rev-vdW-DF2 run on Ni(tmeda) adsorbed on Si-terminated NiSi2(111) precovered with 15.6 Ni per nm², 1.15 nm² cell, tmeda: tetramethylethylenediamine finished: shortest bond from adsorbate Ni to surface Ni = 2.30 Å, closest Ni(ads)–Si(surf) contact = 2.62 Å, closest N(ads)–Ni(surf) contact = 2.22 Å, maximum C-N bond length within the adsorbate = 1.49 Å, C–C bond length in the adsorbate = 1.53 Å, Ni–N bond length in the adsorbate = 1.98 Å
rev-vdW-DF2 run on Ni(CH3)Cl* on Ni(111) finished: shortest bond from adsorbate Ni to surface Ni = 2.32 Å, closest C(ads)–Ni(surf) contact = 2.07 Å, closest Cl(ads)–Ni(surf) contact = 2.25 Å, Ni–C bond length in the adsorbate = 1.98 Å, Ni–H bond length in the adsorbate = 1.80 Å, maximum C-H bond length within the adsorbate = 1.15 Å